Computed values

compound  symmetry  method  result
Y2ScMg3  P4/mmm  r2SCAN meta-GGA  Vzz at the Y nucleus -0.61 ×10²¹ V/m²; asymmetry parameter of the electric field gradient at Y 0.00; Vzz at the Sc nucleus 0.42 ×10²¹ V/m²; asymmetry parameter of the electric field gradient at Sc 0.00; magnitude of e²qQ/h at the Sc site 2.24 MHz; frequency of the uppermost Sc NQR line 0.480 MHz
Cu2AgZn2Al2  C2/m  r2SCAN meta-GGA  ⟨q_Bader⟩(Cu) -0.45 e; ⟨q_Bader⟩(Ag) -1.04 e; ⟨q_Bader⟩(Zn) -0.07 e; ⟨q_Bader⟩(Al) 1.04 e
Mg5AgIn2Ga2  P4/mbm  r2SCAN meta-GGA  real dielectric function ε1(633 nm) -28; imaginary permittivity ε″ at 633 nm 20
Zr5AgGe3  P63/mcm  r2SCAN meta-GGA  Vzz at the Ag nucleus -5.01 ×10²¹ V/m²; asymmetry parameter of the electric field gradient at Ag 0.00; Vzz at the Ge nucleus 2.90 ×10²¹ V/m²; asymmetry parameter of the electric field gradient at Ge 0.74; magnitude of e²qQ/h at the Ge site 13.7 MHz; frequency of the uppermost Ge NQR line 2.18 MHz